Si(100)-(2×1):H,NH2 (one of each per dimer, NH2 at the same end of every dimer in a row), band of the scissor of NH2 bonded to Si (3 modes per cell) at the reacting site before the step N-H* + SiMe3(NMe2) → N-SiMe3* + HNMe2, 1.2 nm² surface cell by r2SCAN+rVV10 (remark: not checked against measurements) => out-of-plane IR intensity per cell 30 km/mol
Cl2 over fluorinated c-Y2O3(111) (bixbyite, 3.1 F_br per nm²), adsorbed without dissociation, 0.52/nm² by rev-vdW-DF2//r2SCAN+rVV10 (remark: not checked against measurements; partly dissociated, with a bond stretched by over 18%; at best metastable, as a reacted form is lower in r2SCAN+rVV10) => adsorption energy E_ads (negative = exothermic) -0.84 eV